dissociation of adsorbed SiHBr3 into adsorbed SiHBr2 and Br on Mo(321) by rev-vdW-DF2 (remark: this method missed its lab check; it probably has a faster way to split; no saddle, as the path falls straight to the products; a reactant or product has no intact minimum; further bonds break past the saddle) → maximum energy along the proposed reaction path, relative to the gas-phase reactant -2.94 eV